Computed values

At the r2SCAN+rVV10 level, a ferroelectric o-phase (Pca21) Hf0.5Zr0.5O2 (001) layer between two grounded Ta-terminated TaN (111) contacts (4 cation planes thick, ordered alloy, rock-salt TaN strained to fit the film, abrupt single-domain model, polarization counted from cubic fluorite, at the interface that the polarization points away from) (remark: not checked against measurements; an electrode reconstructed) shows a vertical distance between the outermost film cations and the electrode's surface plane of 2.87 Å, a vertical buckling in the electrode's terminating layer at the interface of 0.15 Å, an electrode Bader charge (half nearest the interface) of 5.11 e/nm², an average Bader charge of the film's outermost O atoms of -1.35 e and a greatest out-of-plane protrusion of the film's O atoms past its interfacial cation layer of 1.68 Å.

According to r2SCAN+rVV10, a metal–ferroelectric–metal stack (P4mm KNbO3 (001) film, RhAl (001) electrodes with Rh termination, short-circuited) (17 cation planes thick, ending in NbO2, CsCl-type RhAl strained to fit the film, abrupt single-domain model, at the interface that the polarization points toward) (remark: not checked against measurements; the electrode is strained by up to 5.6%) has a vertical distance between the outermost film cations and the electrode's surface plane of 2.03 Å, a vertical buckling in the electrode's terminating layer at the interface of 0.00 Å, an electrode Bader charge (half nearest the interface) of 0.05 e/nm², an average Bader charge of the film's outermost O atoms of -1.16 e and a greatest out-of-plane protrusion of the film's O atoms past its interfacial cation layer of -0.08 Å.

At the r2SCAN+rVV10 level, a shorted capacitor of tetragonal (P4mm) BaTiO3 (001) between SrO-ended SrRuO3(001) electrodes (17 cation planes thick, ending in TiO2, cubic perovskite SrRuO3 strained to fit the film, abrupt single-domain model, with Al in place of all the outermost cations at its top interface, polarized toward the top interface, reached by spontaneous reversal from the opposite polarity, at the interface that the polarization points toward) (remark: not checked against measurements) shows a vertical distance between the outermost film cations and the electrode's surface plane of 1.82 Å, a vertical buckling in the electrode's terminating layer at the interface of 0.20 Å, an electrode Bader charge (half nearest the interface) of 2.39 e/nm², an average Bader charge of the film's outermost O atoms of -1.56 e and a greatest out-of-plane protrusion of the film's O atoms past its interfacial cation layer of 0.06 Å.

According to r2SCAN+rVV10, a hexagonal wurtzite Ga0.67Sc0.33N(0001) slab between the N-terminated (111) surfaces of two TiN electrodes shorted together (8 cation planes thick, ordered alloy with zigzag chains of the rarer cation, rock-salt TiN strained to fit the film, abrupt single-domain model, at the interface that the polarization points toward) (remark: not checked against measurements) has a vertical distance between the outermost film cations and the electrode's surface plane of 1.98 Å, a vertical buckling in the electrode's terminating layer at the interface of 0.02 Å, an electrode Bader charge (half nearest the interface) of -4.90 e/nm², an average Bader charge of the film's outermost N atoms of -1.63 e and a greatest out-of-plane protrusion of the film's N atoms past its interfacial cation layer of -0.62 Å.

According to r2SCAN+rVV10, a short-circuited Re(0001)/ZrO2(001)/Re(0001) capacitor with a polar Pca2_1 film (8 cation planes thick, hcp Re strained to fit the film, abrupt single-domain model, polarization counted from cubic fluorite, at the interface that the polarization points away from) (remark: not checked against measurements; the electrode is strained by up to 6.0%) has a vertical distance between the outermost film cations and the electrode's surface plane of 2.74 Å, a vertical buckling in the electrode's terminating layer at the interface of 0.04 Å, an electrode Bader charge (half nearest the interface) of 2.84 e/nm², an average Bader charge of the film's outermost O atoms of -1.19 e and a greatest out-of-plane protrusion of the film's O atoms past its interfacial cation layer of 1.35 Å.

According to r2SCAN+rVV10, a short-circuited Mo(110)/Hf0.5Zr0.5O2(001)/Mo(110) capacitor with a polar Pca2_1 film (8 cation planes thick, ordered alloy, bcc Mo strained to fit the film, abrupt single-domain model, polarization counted from cubic fluorite, with 1/2 O removed for each outermost cation at its top interface, polarized toward the top interface, at the interface that the polarization points toward) (remark: not checked against measurements; the film reconstructed here) has a vertical distance between the outermost film cations and the electrode's surface plane of 2.46 Å, a vertical buckling in the electrode's terminating layer at the interface of 0.28 Å, an electrode Bader charge (half nearest the interface) of -2.28 e/nm², an average Bader charge of the film's outermost O atoms of -1.29 e and a greatest out-of-plane protrusion of the film's O atoms past its interfacial cation layer of 0.97 Å.

At the r2SCAN+rVV10 level, a shorted capacitor of wurtzite Al0.67Sc0.33N (0001) between Pt(111) electrodes (8 cation planes thick, ordered alloy with zigzag chains of the rarer cation, at +2% biaxial strain, fcc Pt strained to fit the film, abrupt single-domain model, at the interface that the polarization points away from) (remark: not checked against measurements) shows a vertical distance between the outermost film cations and the electrode's surface plane of 2.53 Å, a vertical buckling in the electrode's terminating layer at the interface of 0.44 Å, an electrode Bader charge (half nearest the interface) of 0.25 e/nm², an average Bader charge of the film's outermost N atoms of -1.84 e and a greatest out-of-plane protrusion of the film's N atoms past its interfacial cation layer of 0.44 Å.

At the r2SCAN+rVV10 level, a short-circuited Ru(0001)/Hf0.5Zr0.5O2(111)/Ru(0001) capacitor with a polar Pca2_1 film (6 cation planes thick, ordered alloy, hcp Ru strained to fit the film, abrupt single-domain model, polarization counted from cubic fluorite, with Ta in place of all the outermost cations and 1/2 O added for each outermost cation at its top interface, polarized toward the top interface, at the interface that the polarization points away from) (remark: not checked against measurements; the film became distorted at an interface) shows a vertical distance between the outermost film cations and the electrode's surface plane of 2.87 Å, a vertical buckling in the electrode's terminating layer at the interface of 0.14 Å, an electrode Bader charge (half nearest the interface) of 1.12 e/nm², an average Bader charge of the film's outermost O atoms of -1.25 e and a greatest out-of-plane protrusion of the film's O atoms past its interfacial cation layer of 0.95 Å.